IrCu2Al3 (space group Fmm2) was studied in DFT (PBEsol), where its cell volume per atom equals 13.6 Å³/atom.

Within MACE-MPA-0 (machine-learned potential), AsNbO₄ (space group Pna2₁) (uniaxial strain ε = +2.4% along [001]) is found to have an elastic strain energy of 3.023 meV per atom and a uniaxial stress (tension positive) of 2.711 GPa.